{"formula": "PbCaZrSnO6", "sg": "#216", "xc": "SevenNet-0 (machine-learned potential)", "lowest zone-centre optic mode frequency (negative when imaginary) [1/cm]": -194.2}
{"formula": "rutile SnO2", "case": "+1.6% uniaxial strain along [001]", "xc": "rigid-ion Morse (force field)", "lowest zone-centre optic mode frequency (negative when imaginary) [1/cm]": 171.0}
{"formula": "Cu2Nb4O11", "sg": "#12", "xc": "DFT-PBEsol", "lowest zone-centre optic mode frequency (negative when imaginary) [1/cm]": -37.74}
{"formula": "CdZnSeTe", "sg": "Pmm2", "case": "-1% biaxial strain in the (001) plane", "xc": "Stillinger-Weber (force field)", "lowest zone-centre optic mode frequency (negative when imaginary) [1/cm]": 97.22}
{"formula": "ordered Ge0.5Si0.5N", "sg": "#156", "xc": "MACE-MPA-0+D3(BJ) (machine-learned potential)", "lowest zone-centre optic mode frequency (negative when imaginary) [1/cm]": 126.3}
{"formula": "cubic BAs", "sg": "#216", "case": "+1.12% shear strain between [001] and [110]", "xc": "GFN1-xTB (tight binding)", "lowest zone-centre optic mode frequency (negative when imaginary) [1/cm]": 698.0}
{"formula": "beta′-MgAg", "case": "+1.5% biaxial strain in the (111) plane", "xc": "SevenNet-0 (machine-learned potential)", "lowest zone-centre optic mode frequency (negative when imaginary) [1/cm]": 160.5}
{"formula": "Cd2Zn3SeTe4", "sg": "#44", "xc": "PET-MAD-S 1.6 (machine-learned potential)", "lowest zone-centre optic mode frequency (negative when imaginary) [1/cm]": 31.75}
{"formula": "Ti3VO8", "sg": "C222", "xc": "PET-OMat-S (machine-learned potential)", "lowest zone-centre optic mode frequency (negative when imaginary) [1/cm]": -329.2}
{"formula": "ordered Ge0.75Si0.25", "sg": "#12", "case": "+1.6% biaxial strain in the (100) plane", "xc": "GFN1-xTB (tight binding)", "lowest zone-centre optic mode frequency (negative when imaginary) [1/cm]": 72.65}
{"formula": "hcp Ru", "sg": "P63/mmc", "case": "+1.5% biaxial strain in the (0001) plane", "xc": "DFT-r2SCAN", "lowest zone-centre optic mode frequency (negative when imaginary) [1/cm]": 191.3}
{"formula": "WMo3S5Se3", "sg": "#6", "case": "+4.5% shear strain between [010] and [001]", "xc": "PET-OMat-S+D3(BJ) (machine-learned potential)", "lowest zone-centre optic mode frequency (negative when imaginary) [1/cm]": 21.70}
{"formula": "L12 Ni3Pd", "sg": "Pm-3m", "xc": "SevenNet-l3i5 (machine-learned potential)", "lowest zone-centre optic mode frequency (negative when imaginary) [1/cm]": 110.3}
{"formula": "open-framework Si (Si24)", "sg": "Cmcm", "case": "-0.75% biaxial strain in the (001) plane", "xc": "DFT-PBE", "lowest zone-centre optic mode frequency (negative when imaginary) [1/cm]": 57.18}
{"formula": "HgZnSe2", "sg": "P3m1", "xc": "DFT-PBEsol", "lowest zone-centre optic mode frequency (negative when imaginary) [1/cm]": 28.33}
{"formula": "Sn5C3Ge2", "sg": "P3m1", "xc": "PET-MAD-S 1.6 (machine-learned potential)", "lowest zone-centre optic mode frequency (negative when imaginary) [1/cm]": 28.16}
{"formula": "C", "case": "nanosheet, +3% uniaxial strain along a shortest lattice vector", "xc": "LCBOP (force field)", "lowest zone-centre optic mode frequency (negative when imaginary) [1/cm]": 827.5}
{"formula": "CuS", "sg": "P42/mmc", "xc": "DFT (LDA)", "lowest zone-centre optic mode frequency (negative when imaginary) [1/cm]": 131.9}
{"formula": "Sr2TiNbO6", "sg": "#123", "case": "-1.5% biaxial strain in the (001) plane", "xc": "DFT-r2SCAN", "lowest zone-centre optic mode frequency (negative when imaginary) [1/cm]": -110.9}
{"formula": "HP3-SiS2", "xc": "DFT-PBEsol", "lowest zone-centre optic mode frequency (negative when imaginary) [1/cm]": 114.5}
{"formula": "ordered Al0.75In0.25", "sg": "#221", "xc": "DFT (LDA)", "lowest zone-centre optic mode frequency (negative when imaginary) [1/cm]": 82.38}
{"formula": "rutile WO2", "sg": "P42/mnm", "xc": "DFT-r2SCAN", "lowest zone-centre optic mode frequency (negative when imaginary) [1/cm]": 130.9}
{"formula": "MoTe2", "case": "sheet, +1.2% biaxial strain in its plane", "xc": "DFT (LDA)", "lowest zone-centre optic mode frequency (negative when imaginary) [1/cm]": 118.9}
{"formula": "CdZnSSe", "sg": "#156", "case": "-1.6% uniaxial strain along [0001]", "xc": "Stillinger-Weber (force field)", "lowest zone-centre optic mode frequency (negative when imaginary) [1/cm]": 93.93}